Computed values

am-SiO2 with a surface OH concentration of 4.1 per nm², C atom (in C3H7AlO; bonded to 3 H and C; one of 2 alike) of the adsorbed product of the step O-H* + O-AlMe(OiPr)* → (O)2Al(OiPr)* + CH4 (earlier: AlMe2(OiPr) monomer binds at O-H and loses Me as CH4), coverage 0.69 per nm² by PBEsol ΔSCF on r²SCAN+rVV10 geometries (remark: its lab check passed, but had no case like this; one small patch, and a learned potential made the glass; the surface is metastable, as it has a lower form; the product may have lower forms) → C 1s XPS peak position on a binding-energy scale zeroed at the adsorbate-free surface's vacuum level and calibrated with one measured line 290.71 eV
polar o-ZrO2 with 3.12% of the cations replaced by Sr and 1.56% of the O sites left vacant as compensation, (001) film at +1% biaxial strain, one quasi-random Zr31SrO63 cell, single domain, axis 1 the long one and 3 along the polarization as counted from fluorite by r2SCAN meta-GGA (remark: not checked against measurements) → stress-form piezoelectric constant (e33) -1.72 C/m2, stress-form piezoelectric constant (e31) -2.44 C/m2, stress-form piezoelectric constant (e32) -2.09 C/m2, stress-form piezoelectric constant (e15) -0.46 C/m2, stress-form piezoelectric constant (e24) 0.57 C/m2
α-Al2O3(0001) (hydroxylated, bridging OH: 15.3 nm⁻²), band of the Al-O stretch of OH bonded to two Al (mixed with the motion of the slab's own bonds; one mode per cell) at the reacting site after the step O-H* + SiMe3Cl → O-SiMe3* + HCl, 1.4 nm² cell by DFT (PBEsol) (remark: the product may have lower forms) → mean bond length ⟨r⟩ of the stretching bonds 1.815 angstrom
HfO2 (P21/c), baddeleyite structure, axes a < b < c, β = 100°, in biaxial tension in (001), equal strains in the plane, free along its normal by RPBE → mean in-plane Cauchy stress at a biaxial strain of 3.5% 11.0 GPa, mean in-plane Cauchy stress at a biaxial strain of 3.8% 11.1 GPa
unimolecular gas-phase decomposition of Co(CO)3 to Co(CO)2 + CO by PBE0-D3(BJ)//ωB97X-D3(BJ) (remark: not checked against measurements; the double hybrid and the other functionals disagree) → dissociation energy at 0 K 1.42 eV
aqueous Si–N bond cleavage by HF at a Si(OH)-NH corner site of the Si4(NH)6 cage model of silicon nitride (other corners H-terminated), 3 further explicit waters, etchant at 1 mol/L, an alternative to the lowest path found, associative path by PBE0-D3(BJ)/SMD//B3LYP-D4 (remark: this method missed its lab check; ωB97M-V's Si-N barriers are far below those from measured etch rates) → ΔG‡ at 25 °C (maximum rise in G from the reactants or any prior minimum) 50.8 kJ mol⁻¹
amorphous mixed oxide of indium, gallium and zinc in the atomic proportions 3:1:2, O atom (neighbours Ga at 1.85 Å (which has 4 O), In at 2.11 Å (5 O), In at 2.13 Å (6 O)), defect-free, quenched sample 4 by r2SCAN meta-GGA (remark: not checked against measurements; a learned potential made the glass) → O 1s binding energy shift without final-state effects, relative to the O average in the defect-free film -0.30 eV
gas-phase dissociation Nb(NtBu)H3⁻ → Nb(NtBu)H2 + H⁻ by ωB97M-V//ωB97X-D3(BJ) (remark: not checked against measurements) → E_diss at 0 K 3.37 eV